Task: estimate the r2SCAN result for CaAl2Si2O8 in No. 165 (at 600 kelvin).
Answer: median free path (heat carriers) 11 nm, median speed (heat carriers) 3.5 km/s and median lifetime (heat carriers) 3.4 ps

Q: What does r²SCAN+rVV10 give for HgSnSe in P3m1 (remark: may be too low, without LO-TO splitting)?
A: The highest phonon frequency is 168 cm-1.

Q: What does r²SCAN+rVV10 give for PtTe2S6 in No. 12?
A: The highest phonon frequency is 352 cm-1, the mean phonon frequency is 204 cm-1, the Debye temperature of the mean phonon frequency is 392 K, the widest phonon gap is 11 cm-1, the zero point energy is 38.0 meV/atom and the isochoric specific heat at 298 K is 0.318 J/(g K).

Q: What does HSE06+SOC give for free holes in α′-Ga2S3 in No. 9?
A: The highest power factor over relaxation time (300 K) is 13 ×10¹⁰ W/(m K² s), the highest power factor over relaxation time (600 K) is 22 ×10¹⁰ W/(m K² s) and the highest power factor over relaxation time (900 K) is 27 ×10¹⁰ W/(m K² s).